First-principles data

calcium zirconate (space group P3m1), +2% biaxial strain in (0001), no Poisson relaxation; DFT (LDA); lowest Γ-point phonon frequency excluding acoustic modes (imaginary reported as negative) 164.7 cm-1; mean clamped-ion dielectric constant 4.670; long-wavelength index of refraction (isotropic average) 2.161; optical birefringence (extraordinary minus ordinary) -0.074 [lab value: unstrained CaZrO3 (orthorhombic perovskite, Pnma): refractive index = 2.05 (at 589 nm, least principal value)]
GaAsP2S6 (space group R3); r²SCAN+rVV10; lowest Γ-point phonon frequency excluding acoustic modes (imaginary reported as negative) 37.04 cm-1